{"compound": "formation of Al(N(CH₃)₂)2Cl* and NiCl* from Al(N(CH₃)₂)2* and NiCl₂* on the Al termination of NiAl(100)", "method": "harmonic transition-state theory on RPBE//rev-vdW-DF2", "remark": "the saddle is only one stage's, and another may be higher; DFT didn't follow the whole path", "log₁₀(k_1/s⁻¹), forward step, per site with θ = 1 for each adsorbed reactant, T = 200 °C": 7.7, "log₁₀(k_1/s⁻¹), forward step, per site with θ = 1 for each adsorbed reactant, T = 300 °C": 8.8, "log₁₀(k_1/s⁻¹), forward step, per site with θ = 1 for each adsorbed reactant, T = 400 °C": 9.5, "log10 of the reverse reaction rate per site in s⁻¹ at unit coverages and 300 °C": 6.2}
{"compound": "reaction Cu(hfac)(vtms)* → Cu(CF3C(O)CC(CF3)O)(vtms)* + H* on Al-terminated θ-CuAl2(001) precovered with 15.9 Al per nm²", "system": "1.83 nm² cell, hfac: hexafluoroacetylacetonate, vtms: vinyltrimethylsilane, SiC5H12", "method": "harmonic transition-state theory on RPBE//rev-vdW-DF2", "remark": "the surface itself rearranges; a bond is so stretched that an adsorbate may be little more than its pieces; an adsorbed state may be short-lived; it may split as it lands; the barrier may be far too high, as the path may not begin at the reactant's lowest pose; may be too fast, as any rise to the separated fragments isn't counted", "log10 of the forward rate constant in s⁻¹ at 200 °C": -3.7, "log10 of the forward rate constant in s⁻¹ at 300 °C": -0.6, "log10 of the forward rate constant in s⁻¹ at 400 °C": 1.5}
{"compound": "SiH₃Cl* dissociating to SiH₃* + Cl* on Ni/Si-terminated NiSi(111) at 1.9 Me-amd/nm²", "system": "1.54 nm² cell, Me-amd: N,N'-dimethylacetamidinate", "method": "harmonic transition-state theory on rev-vdW-DF2", "remark": "this method missed its lab check on clean surfaces' barriers; an adsorbed state may be short-lived; the saddle has no imaginary mode on a rigid slab; the layer rearranges into a higher form than its reference, and a lower one may exist; the search may have missed a lower arrangement of the layer; a lower path, on which other bonds change too, may exist; the barrier may be too low, as DFT didn't follow the whole path; getting through the layer probably has a higher barrier", "log10 of the forward rate constant in s⁻¹ at 200 °C": 6.0, "log10 of the forward rate constant in s⁻¹ at 300 °C": 6.9, "log10 of the forward rate constant in s⁻¹ at 400 °C": 7.5}
{"compound": "elementary reaction Ta(CH₃O)₄N* + H* → Ta(CH₃O)₃N* + CH₃OH* on ε-TaN(101̄1) with N termination", "method": "harmonic transition-state theory on rev-vdW-DF2", "remark": "this method missed its lab check on barriers; the saddle is only one stage's, and another may be higher; a lower path, on which other bonds change too, may exist; a much lower path may exist; DFT didn't follow the whole path", "log₁₀(k_1/s⁻¹), forward step, per site with θ = 1 for each adsorbed reactant, T = 200 °C": -6.8, "log₁₀(k_1/s⁻¹), forward step, per site with θ = 1 for each adsorbed reactant, T = 300 °C": -3.2, "log₁₀(k_1/s⁻¹), forward step, per site with θ = 1 for each adsorbed reactant, T = 400 °C": -0.7, "log10 of the reverse reaction rate per site in s⁻¹ at unit coverages and 300 °C": 1.0}
{"compound": "dissociation step Mo(NH₂)(PF₃)₄(ad) → Mo(PF₃)₄(ad) + NH₂(ad) on β-Mo₂N(001) with mixed Mo/N termination", "method": "harmonic transition-state theory on r2SCAN+rVV10//rev-vdW-DF2", "remark": "the same calculation in rev-vdW-DF2 missed its lab check on barriers; only an estimate, as no saddle converged", "log10 of the forward rate constant in s⁻¹ at 200 °C": 3.6, "log10 of the forward rate constant in s⁻¹ at 300 °C": 5.4, "log10 of the forward rate constant in s⁻¹ at 400 °C": 6.6, "log10 of the reverse reaction rate per site in s⁻¹ at unit coverages and 300 °C": 4.1}
{"compound": "reaction CoCp(CO)2* → Co(CO)2* + (Cp)* on Si-terminated CoSi2(111) precovered with 6.1 Co per nm²", "system": "surface cell area 1.49 nm²", "method": "harmonic transition-state theory on rev-vdW-DF2", "remark": "this method missed its lab check on clean surfaces' barriers; an adsorbed state may be short-lived; it may split as it lands; may be too fast, as any rise to the separated fragments isn't counted; DFT didn't follow the whole path", "log10 of the forward rate constant in s⁻¹ at 200 °C": 4.0, "log10 of the forward rate constant in s⁻¹ at 300 °C": 5.7, "log10 of the forward rate constant in s⁻¹ at 400 °C": 7.0}
{"compound": "HCOOH* → HCO* + OH* on CH₂CHCH₂-precovered Rh(111) (3.0 CH₂CHCH₂/nm²)", "system": "surface cell area 1.01 nm²", "method": "harmonic transition-state theory on optB88-vdW//rev-vdW-DF2", "remark": "the same calculation in rev-vdW-DF2 missed its lab check on clean surfaces' barriers", "log10 of the forward rate constant in s⁻¹ at 200 °C": 8.9, "log10 of the forward rate constant in s⁻¹ at 300 °C": 9.4, "log10 of the forward rate constant in s⁻¹ at 400 °C": 9.8}
{"compound": "the reaction NH3* → NH2* + H* on Ir(211) precovered with 1.6 hfac per nm²", "system": "1.82 nm² cell, hfac: hexafluoroacetylacetonate", "method": "harmonic transition-state theory on rev-vdW-DF2", "remark": "this method missed its lab check on clean surfaces' barriers", "log10 of the forward rate constant in s⁻¹ at 200 °C": 2.4, "log10 of the forward rate constant in s⁻¹ at 300 °C": 4.3, "log10 of the forward rate constant in s⁻¹ at 400 °C": 5.6, "log10 of the reverse reaction rate per site in s⁻¹ at unit coverages and 300 °C": 0.7}
{"compound": "reaction Al(N(CH3)2)3* → Al(N(CH3)2)2* + N(CH3)2* on Al/Sc-terminated Al3Sc(111) precovered with 2.0 Me-amd per nm²", "system": "2.03 nm² cell, Me-amd: N,N'-dimethylacetamidinate", "method": "harmonic transition-state theory on optB88-vdW//rev-vdW-DF2", "remark": "the same calculation in rev-vdW-DF2 missed its lab check on clean surfaces' barriers; may be too fast, as any rise to the separated fragments isn't counted", "log10 of the forward rate constant in s⁻¹ at 200 °C": 5.3, "log10 of the forward rate constant in s⁻¹ at 300 °C": 6.7, "log10 of the forward rate constant in s⁻¹ at 400 °C": 7.6, "log10 γ (reaction probability per gas-phase collision with the surface, no blocking by the layer, 300 °C)": 0.0}
{"compound": "*Mo(CH₂CHCH₂)₄ → *Mo(CH₂CHCH₂)₃(CH₂CHCH) + *H on Mo(110) predosed with oxygen to 11.4 atoms nm⁻²", "system": "surface cell area 1.75 nm²", "method": "harmonic transition-state theory on rev-vdW-DF2", "remark": "this method missed its lab check on clean surfaces' barriers; the layer has a lower arrangement that the search missed; the layer rearranges into a higher form than its reference, and a lower one may exist; a lower path may have been missed; may be too fast, as any rise to the separated fragments isn't counted", "log10 of the forward rate constant in s⁻¹ at 200 °C": 0.3, "log10 of the forward rate constant in s⁻¹ at 300 °C": 2.5, "log10 of the forward rate constant in s⁻¹ at 400 °C": 4.2, "log10 γ (reaction probability per gas-phase collision with the surface, no blocking by the layer, 300 °C)": -5.8}
{"compound": "reaction Ru(CH2CHCHCH2)(PhEt)* → Ru(cyclo[C(CHCH3)CHCHCHCHCH])(CH2CHCHCH2)* + H* on Ru(0001) precovered with 7.5 NH per nm²", "system": "1.59 nm² cell, PhEt: ethylbenzene", "method": "harmonic transition-state theory on RPBE//rev-vdW-DF2", "remark": "an adsorbate's ring lies on the surface, and has nearly left its metal; the layer has a lower arrangement that the search missed; may be too fast, as any rise to the separated fragments isn't counted; the reactant is unbound in this method, so this means little", "log10 of the forward rate constant in s⁻¹ at 200 °C": 5.3, "log10 of the forward rate constant in s⁻¹ at 300 °C": 6.6, "log10 of the forward rate constant in s⁻¹ at 400 °C": 7.5}
{"compound": "reaction Ni(CH2CHCH2)(Cp)* → Ni(CH2CHCH2)* + (Cp)* on Ni-terminated δ-Ni2Si(100) (axes b < a < c) precovered with 22.9 Ni per nm²", "system": "surface cell area 1.05 nm²", "method": "harmonic transition-state theory on RPBE//rev-vdW-DF2", "remark": "an adsorbate's ring lies on the surface, and has nearly left its metal; an adsorbed state may be short-lived; the program warned about an electronic state; may be too fast, as any rise to the separated fragments isn't counted", "log10 of the forward rate constant in s⁻¹ at 200 °C": 10.0, "log10 of the forward rate constant in s⁻¹ at 300 °C": 10.4, "log10 of the forward rate constant in s⁻¹ at 400 °C": 10.7}
{"compound": "reaction Ti(N(CH3)2)2Cl2* → Ti(N(CH3)2)Cl2* + N(CH3)2* on Al-terminated γ-TiAl(110) precovered with 3.7 N(CH3)2 per nm²", "system": "surface cell area 1.37 nm²", "method": "harmonic transition-state theory on r2SCAN+rVV10//rev-vdW-DF2", "remark": "the same calculation in rev-vdW-DF2 missed its lab check on clean surfaces' barriers; the layer rearranges into a higher form than its reference, and a lower one may exist; the slab's lower magnetic state isn't used; may be too fast, as any rise to the separated fragments isn't counted", "log10 of the forward rate constant in s⁻¹ at 200 °C": -17.3, "log10 of the forward rate constant in s⁻¹ at 300 °C": -13.0, "log10 of the forward rate constant in s⁻¹ at 400 °C": -10.0, "log10 γ (reaction probability per gas-phase collision with the surface, no blocking by the layer, 300 °C)": -25.6}
{"compound": "the reaction AlCl3* → AlCl2* + Cl* on Ni(111)", "method": "harmonic transition-state theory on optB88-vdW//rev-vdW-DF2", "remark": "the same calculation in rev-vdW-DF2 missed its lab check on barriers; it probably has a faster way to split; DFT didn't follow the whole path", "log10 of the forward rate constant in s⁻¹ at 200 °C": 12.0, "log10 of the forward rate constant in s⁻¹ at 300 °C": 12.0, "log10 of the forward rate constant in s⁻¹ at 400 °C": 12.1, "log10 of the reverse reaction rate per site in s⁻¹ at unit coverages and 300 °C": 10.4, "log10 of the reactive sticking probability at 300 °C": 0.0}
{"compound": "reaction Zr(CH3O)(MeCp)2(CH3)* → Zr(cyclo[C(CH3)CHCCHCH])(CH3O)(MeCp)(CH3)* + H* on Al-terminated D023-ZrAl3(110)", "method": "harmonic transition-state theory on r2SCAN+rVV10//rev-vdW-DF2", "remark": "the same calculation in rev-vdW-DF2 missed its lab check on barriers", "log10 of the forward rate constant in s⁻¹ at 200 °C": 4.8, "log10 of the forward rate constant in s⁻¹ at 300 °C": 6.2, "log10 of the forward rate constant in s⁻¹ at 400 °C": 7.3, "log10 of the reverse reaction rate per site in s⁻¹ at unit coverages and 300 °C": 1.7, "log10 of the reactive sticking probability at 300 °C": -2.0}
{"compound": "reaction SiCl₄* → SiCl₃* + Cl* on Si-terminated NiSi₂(111) precovered with 3.5 CH₃ per nm²", "system": "surface cell area 1.15 nm²", "method": "harmonic transition-state theory on RPBE//rev-vdW-DF2", "remark": "the saddle is mainly another motion than the bond's breaking; the reactant is unbound in this method, so this means little", "log10 of the forward rate constant in s⁻¹ at 200 °C": -3.4, "log10 of the forward rate constant in s⁻¹ at 300 °C": -0.7, "log10 of the forward rate constant in s⁻¹ at 400 °C": 1.2}
{"compound": "Hf(CH₃)₂* + H* -> Hf(CH₃)* + CH₄* on Hf/N-terminated HfN (100)", "method": "harmonic transition-state theory on r2SCAN+rVV10//rev-vdW-DF2", "remark": "the same calculation in rev-vdW-DF2 missed its lab check on barriers; only an estimate, as no saddle converged", "log₁₀(k_1/s⁻¹), forward step, per site with θ = 1 for each adsorbed reactant, T = 200 °C": -4.2, "log₁₀(k_1/s⁻¹), forward step, per site with θ = 1 for each adsorbed reactant, T = 300 °C": -0.9, "log₁₀(k_1/s⁻¹), forward step, per site with θ = 1 for each adsorbed reactant, T = 400 °C": 1.5, "log10 of the reverse reaction rate per site in s⁻¹ at unit coverages and 300 °C": 10.6}
{"compound": "splitting of chemisorbed AlH₂F into adsorbed AlHF and a hydrogen adatom on Al-terminated Ni₂Al₃(101̄1)", "method": "harmonic transition-state theory on r2SCAN+rVV10//rev-vdW-DF2", "remark": "the same calculation in rev-vdW-DF2 missed its lab check on barriers", "log10 of the forward rate constant in s⁻¹ at 200 °C": 8.0, "log10 of the forward rate constant in s⁻¹ at 300 °C": 8.8, "log10 of the forward rate constant in s⁻¹ at 400 °C": 9.5, "log10 of the reverse reaction rate per site in s⁻¹ at unit coverages and 300 °C": 8.8, "log10 of the reactive sticking probability at 300 °C": 0.0}
{"compound": "bond-breaking step that turns adsorbed Ti(CH₃)Cl₂ into adsorbed Ti(CH₃)Cl plus chlorine adatom on N/Ti-terminated TiN(100)", "method": "harmonic transition-state theory on optB88-vdW//rev-vdW-DF2", "remark": "the same calculation in rev-vdW-DF2 missed its lab check on barriers", "log10 of the forward rate constant in s⁻¹ at 200 °C": 2.4, "log10 of the forward rate constant in s⁻¹ at 300 °C": 4.1, "log10 of the forward rate constant in s⁻¹ at 400 °C": 5.4, "log10 of the reverse reaction rate per site in s⁻¹ at unit coverages and 300 °C": 9.5}
{"compound": "SiH₃Cl(ads) → SiH₂Cl(ads) + H(ads) on C54 TiSi₂(111) (Si termination, CH₃CH(CH₃)O precoverage 4.4 nm⁻²)", "system": "surface cell area 1.36 nm²", "method": "harmonic transition-state theory on RPBE//rev-vdW-DF2", "remark": "the surface itself rearranges; the layer rearranges into a lower form than its reference; an adsorbed state may be short-lived; the layer has a lower arrangement that the search missed; counts from the reactant's rearranged layer; the top may be too high, as its layer is in a higher form than the reactant's; the search may have missed a lower arrangement of the layer", "log10 of the forward rate constant in s⁻¹ at 200 °C": -5.1, "log10 of the forward rate constant in s⁻¹ at 300 °C": -2.4, "log10 of the forward rate constant in s⁻¹ at 400 °C": -0.5}
{"compound": "WBr₅* → WBr₄* + Br* on the Si-terminated tetragonal WSi₂(112) surface with 4.8 CH₃/nm² preadsorbed", "system": "surface cell area 1.24 nm²", "method": "harmonic transition-state theory on rev-vdW-DF2", "remark": "this method missed its lab check on clean surfaces' barriers; the surface itself rearranges; the layer rearranges into a higher form than its reference, and a lower one may exist; may be too fast, as any rise to the separated fragments isn't counted", "log10 of the forward rate constant in s⁻¹ at 200 °C": 9.3, "log10 of the forward rate constant in s⁻¹ at 300 °C": 9.9, "log10 of the forward rate constant in s⁻¹ at 400 °C": 10.4}
{"compound": "reaction SiH3Cl* → SiH3* + Cl* on Si-terminated MnP-type RhSi(011) (axes b < a < c) precovered with 4.4 PF3 per nm²", "system": "surface cell area 1.58 nm²", "method": "harmonic transition-state theory on optB88-vdW//rev-vdW-DF2", "remark": "the same calculation in rev-vdW-DF2 missed its lab check on clean surfaces' barriers; an adsorbed state may be short-lived", "log10 of the forward rate constant in s⁻¹ at 200 °C": -4.0, "log10 of the forward rate constant in s⁻¹ at 300 °C": -1.4, "log10 of the forward rate constant in s⁻¹ at 400 °C": 0.4}
{"compound": "splitting of chemisorbed SiHBr into adsorbed SiH and a bromine adatom on Si-terminated Mo₅Si₃(110)", "method": "harmonic transition-state theory on r2SCAN+rVV10//rev-vdW-DF2", "remark": "the same calculation in rev-vdW-DF2 missed its lab check on barriers", "log10 of the forward rate constant in s⁻¹ at 200 °C": 6.5, "log10 of the forward rate constant in s⁻¹ at 300 °C": 7.5, "log10 of the forward rate constant in s⁻¹ at 400 °C": 8.3, "log10 of the reverse reaction rate per site in s⁻¹ at unit coverages and 300 °C": 2.9}
{"compound": "TaF₅* → TaF₄* + F* on H-precovered, Si-terminated TaSi₂(101̄2) (13.8 H/nm²)", "system": "surface cell area 1.53 nm²", "method": "harmonic transition-state theory on RPBE//rev-vdW-DF2", "remark": "the layer rearranges into a higher form than its reference, and a lower one may exist; may be too fast, as any rise to the separated fragments isn't counted", "log10 of the forward rate constant in s⁻¹ at 200 °C": -0.5, "log10 of the forward rate constant in s⁻¹ at 300 °C": 1.7, "log10 of the forward rate constant in s⁻¹ at 400 °C": 3.2, "log10 γ (reaction probability per gas-phase collision with the surface, no blocking by the layer, 300 °C)": -14.9}
{"compound": "breakdown of surface-bound SiH₃N(CH₃)₂ to adsorbed N(CH₃)₂ and SiH₃ fragments on (010)-oriented ScSi (Sc/Si surface termination, unit cell edges c < a < b)", "method": "harmonic transition-state theory on rev-vdW-DF2", "remark": "this method missed its lab check on barriers; the saddle has no imaginary mode on a rigid slab", "log10 of the forward rate constant in s⁻¹ at 200 °C": 10.9, "log10 of the forward rate constant in s⁻¹ at 300 °C": 11.5, "log10 of the forward rate constant in s⁻¹ at 400 °C": 12.0, "log10 of the reverse reaction rate per site in s⁻¹ at unit coverages and 300 °C": 8.0, "log10 of the reactive sticking probability at 300 °C": 0.0}
{"compound": "the reaction SiCl4* → SiCl3* + Cl* on Si-terminated NbSi2(10-12) precovered with 6.5 Br per nm²", "system": "1.53 nm² cell", "method": "harmonic transition-state theory on optB88-vdW//rev-vdW-DF2", "remark": "the same calculation in rev-vdW-DF2 missed its lab check on clean surfaces' barriers; the surface itself rearranges; the layer rearranges into a higher form than its reference, and a lower one may exist; DFT didn't follow the whole path; may be too fast, as any rise to the separated fragments isn't counted", "log10 of the forward rate constant in s⁻¹ at 200 °C": -16.8, "log10 of the forward rate constant in s⁻¹ at 300 °C": -11.8, "log10 of the forward rate constant in s⁻¹ at 400 °C": -8.2, "log10 γ (reaction probability per gas-phase collision with the surface, no blocking by the layer, 300 °C)": -23.6}
{"compound": "adsorbed CH₃C(C)NCCH₂ splitting into adsorbed CH₃CC and CH₂CN on the η2-CuAl(001) slab (Al/Cu-terminated, axes b < c < a)", "method": "harmonic transition-state theory on rev-vdW-DF2", "remark": "this method missed its lab check on barriers", "log10 of the forward rate constant in s⁻¹ at 200 °C": 0.4, "log10 of the forward rate constant in s⁻¹ at 300 °C": 2.9, "log10 of the forward rate constant in s⁻¹ at 400 °C": 4.6, "log10 of the reverse reaction rate per site in s⁻¹ at unit coverages and 300 °C": 1.1}
{"compound": "reaction Ru(C6H6)(chd)* → Ru(cyclo[CH2CHCHCHCHCH])(C6H6)* + H* on Al-terminated RuAl(100) precovered with 4.3 C2H5 per nm²", "system": "1.61 nm² cell, chd: 1,3-cyclohexadiene", "method": "harmonic transition-state theory on r2SCAN+rVV10//rev-vdW-DF2", "remark": "the same calculation in rev-vdW-DF2 missed its lab check on clean surfaces' barriers; may be too fast, as any rise to the separated fragments isn't counted", "log10 of the forward rate constant in s⁻¹ at 200 °C": 2.0, "log10 of the forward rate constant in s⁻¹ at 300 °C": 3.9, "log10 of the forward rate constant in s⁻¹ at 400 °C": 5.1, "log10 γ (reaction probability per gas-phase collision with the surface, no blocking by the layer, 300 °C)": -8.4}
{"compound": "splitting of adsorbed Al(CH3)2Cp into adsorbed Al(CH₃)₂ and adsorbed cyclopentadienyl on Al/Co-terminated CoAl(110)", "method": "harmonic transition-state theory on r2SCAN+rVV10//rev-vdW-DF2", "remark": "the same calculation in rev-vdW-DF2 missed its lab check on barriers; an adsorbate's ring lies on the surface, and has nearly left its metal; a lower path, on which other bonds change too, may exist; the slab's lower magnetic state isn't used; further bonds break past the saddle", "log10 of the forward rate constant in s⁻¹ at 200 °C": 10.6, "log10 of the forward rate constant in s⁻¹ at 300 °C": 10.9, "log10 of the forward rate constant in s⁻¹ at 400 °C": 11.2}
{"compound": "the reaction MoO2Cl2* → MoOCl2* + O* on Si-terminated Mo3Si(110) precovered with 14.8 H per nm²", "system": "1.35 nm² cell", "method": "harmonic transition-state theory on optB88-vdW//rev-vdW-DF2", "remark": "the same calculation in rev-vdW-DF2 missed its lab check on clean surfaces' barriers; the layer rearranges into a higher form than its reference, and a lower one may exist; an adsorbed state may be short-lived; a lower path, on which other bonds change too, may exist; may be too fast, as any rise to the separated fragments isn't counted", "log10 of the forward rate constant in s⁻¹ at 200 °C": 3.4, "log10 of the forward rate constant in s⁻¹ at 300 °C": 5.1, "log10 of the forward rate constant in s⁻¹ at 400 °C": 6.3}
{"compound": "W(C₂H₅)F* → WF* + C₂H₅* on W(110)", "method": "harmonic transition-state theory on optB88-vdW//rev-vdW-DF2", "remark": "the same calculation in rev-vdW-DF2 missed its lab check on barriers", "log10 of the forward rate constant in s⁻¹ at 200 °C": 5.3, "log10 of the forward rate constant in s⁻¹ at 300 °C": 6.6, "log10 of the forward rate constant in s⁻¹ at 400 °C": 7.6, "log10 of the reverse reaction rate per site in s⁻¹ at unit coverages and 300 °C": 7.2}
{"compound": "Ti(CH₃)Cl₃* + AlCl₂* -> Ti(CH₃)Cl₂* + AlCl₃* on Al-terminated Al₃Ti (110)", "method": "harmonic transition-state theory on r2SCAN+rVV10//rev-vdW-DF2", "remark": "the same calculation in rev-vdW-DF2 missed its lab check on barriers; may include the slab's own magnetism", "log₁₀(k_1/s⁻¹), forward step, per site with θ = 1 for each adsorbed reactant, T = 200 °C": 9.4, "log₁₀(k_1/s⁻¹), forward step, per site with θ = 1 for each adsorbed reactant, T = 300 °C": 10.0, "log₁₀(k_1/s⁻¹), forward step, per site with θ = 1 for each adsorbed reactant, T = 400 °C": 10.4, "log10 of the reverse reaction rate per site in s⁻¹ at unit coverages and 300 °C": 10.2}